Calculated properties

crystal & symmetry & case & method & greatest distance moved by any host atom [Å] \\
\hline
GaBAsSb & R3m & neutral As vacancy defect, 28 atoms per supercell & LDA & 0.541 \\